At the rev-vdW-DF2 level, ordered WS1.5Te0.5 [#44] (ε_[100] = +0.5%, uniaxial) (remark: doubtful: the gap is so narrow that the bands may be inverted) shows a directional harmonic mean hole mass ⟨1/mh*⟩⁻¹ of 1.652 m_e.

At the r2SCAN+rVV10 level, Ge4SSe2Te [#8] shows a directional harmonic mean hole mass ⟨1/mh*⟩⁻¹ of 0.883 m_e and an energy per atom referenced to the Pm-ordered phase with 44% unlike pairs of 0.705 meV per atom.

According to GGA-PBE, BiIn2GaO6 [R3] has a directional harmonic mean hole mass ⟨1/mh*⟩⁻¹ of 2.695 m_e, a Hill-averaged shear modulus GH of 51.92 GPa, a VRH Young's modulus of 139.2 GPa, an elastic tensor component C11 of 243.8 GPa and an elastic tensor component C12 of 129.0 GPa.

At the AM05 level, NaKH4N2 [#6] (remark: doubtful) shows a directional harmonic mean hole mass ⟨1/mh*⟩⁻¹ of 1.194 m_e.

At the GFN1-xTB (tight binding) level, ordered WS1.2Se0.8 [#8] shows a directional harmonic mean hole mass ⟨1/mh*⟩⁻¹ of 0.638 m_e, a Hill-averaged shear modulus GH of 42.11 GPa, a VRH Young's modulus of 102.5 GPa and a ν (Hill average) of 0.217.

According to GGA-PBE, Ga2Sc2SiO8 [#12] (remark: doubtful) has a directional harmonic mean hole mass ⟨1/mh*⟩⁻¹ of 3.986 m_e.

At the rSCAN level, Ca2ScNbO6 [P4/mmm] (remark: doubtful) shows a directional harmonic mean hole mass ⟨1/mh*⟩⁻¹ of 1.396 m_e.

According to AM05, tetragonal HfO2 (remark: doubtful) has a directional harmonic mean hole mass ⟨1/mh*⟩⁻¹ of 1.217 m_e.

According to rev-vdW-DF2, AsI3 [#148] (ε_[1-100] = -1%, uniaxial) (remark: doubtful) has a directional harmonic mean hole mass ⟨1/mh*⟩⁻¹ of 0.841 m_e.

At the GGA-PBE level, ordered In0.625Ga0.375Se [#5] shows a directional harmonic mean hole mass ⟨1/mh*⟩⁻¹ of 0.270 m_e.

According to r²SCAN, Cr4S3Se3 [R3] has a directional harmonic mean hole mass ⟨1/mh*⟩⁻¹ of 0.379 m_e and a max. atomic spin moment ms of 2.982 Bohr magnetons.

According to revPBE, SnTiCaBaO6 [#82] (same cell size and shape as SrCaTiSnO6) (remark: doubtful) has a directional harmonic mean hole mass ⟨1/mh*⟩⁻¹ of 1.500 m_e.

According to mBJ, ScLaCaO4 [#107] (remark: doubtful) has a directional harmonic mean hole mass ⟨1/mh*⟩⁻¹ of 1.512 m_e.

At the LAK level, TiIn2SrO6 [#155] (same cell size and shape as SrLa2TiO6) shows a directional harmonic mean hole mass ⟨1/mh*⟩⁻¹ of 1.026 m_e.

According to GGA-PBEsol, cubic BaSnO3 [Pm-3m] (remark: doubtful) has a directional harmonic mean hole mass ⟨1/mh*⟩⁻¹ of 0.970 m_e.

According to LDA, ordered Ga0.875Al0.125N [#8] (ε_[010] = -1%, uniaxial) has a directional harmonic mean hole mass ⟨1/mh*⟩⁻¹ of 0.455 m_e.

At the revPBE level, ordered Ge0.25Si0.75O2 [#143] shows a directional harmonic mean hole mass ⟨1/mh*⟩⁻¹ of 1.922 m_e.

At the SCAN level, TiMg2GeO6 [#146] (ε_[0001] = -0.8%, uniaxial) shows a directional harmonic mean hole mass ⟨1/mh*⟩⁻¹ of 1.639 m_e.

At the r²SCAN level, TiHfSr2O6 [#25] (under biaxial strain of -1.5% in the (001) plane) (remark: doubtful) shows a directional harmonic mean hole mass ⟨1/mh*⟩⁻¹ of 1.301 m_e.

According to r2SCAN+D3(BJ), ordered AlP0.5As0.5 [#160] has a directional harmonic mean hole mass ⟨1/mh*⟩⁻¹ of 0.311 m_e.

At the RPBE level, GaInSTe [#31] (ε_[100] = +3%, uniaxial) shows a directional harmonic mean hole mass ⟨1/mh*⟩⁻¹ of 0.405 m_e.

At the rSCAN level, HfSiC2 [#156] (remark: doubtful) shows a directional harmonic mean hole mass ⟨1/mh*⟩⁻¹ of 2.231 m_e.

According to GGA-PBE, alpha-AlAgO2 (remark: doubtful) has a directional harmonic mean hole mass ⟨1/mh*⟩⁻¹ of 1.307 m_e.

According to mBJ, InScO3 [#155] has a directional harmonic mean hole mass ⟨1/mh*⟩⁻¹ of 1.628 m_e.

According to WC, NbBiSn2O6 [#38] (remark: doubtful) has a directional harmonic mean hole mass ⟨1/mh*⟩⁻¹ of 0.789 m_e.

At the mBJ level, AlGaIn2O6 [#187] (remark: doubtful) shows a directional harmonic mean hole mass ⟨1/mh*⟩⁻¹ of 2.574 m_e.

At the GGA-PBE level, NbLaBa2O6 [#12] (remark: doubtful) shows a directional harmonic mean hole mass ⟨1/mh*⟩⁻¹ of 2.708 m_e.

At the GGA-PBE level, LiGeNbO5 [#62] (remark: doubtful) shows a directional harmonic mean hole mass ⟨1/mh*⟩⁻¹ of 2.529 m_e.

At the r²SCAN level, ordered Hg0.25Cd0.75S [#6] (at a pressure of 4.5 GPa) shows a directional harmonic mean hole mass ⟨1/mh*⟩⁻¹ of 0.330 m_e.

At the GGA-PBE level, YAlO3 [R-3] shows a directional harmonic mean hole mass ⟨1/mh*⟩⁻¹ of 1.770 m_e.

At the LDA level, PbSbAsO6 [#163] (under biaxial strain of +1.2% in the (0001) plane) shows a directional harmonic mean hole mass ⟨1/mh*⟩⁻¹ of 0.664 m_e, a strain energy of 3.540 meV per atom and an average in-plane stress (tensile positive) of 3.521 GPa.

According to GGA-PBEsol, ordered Al0.75In0.25P [#215] (under biaxial strain of +1% in the (001) plane) has a directional harmonic mean hole mass ⟨1/mh*⟩⁻¹ of 0.351 m_e, a strain energy of 1.478 meV per atom and an average in-plane stress (tensile positive) of 1.108 GPa.